## tetragonal La2O5Pd2 (P4_2/m, No. 84), Au_Pd, site fraction 1/8
DFT-r2SCAN results
substitution energy: 1.66 eV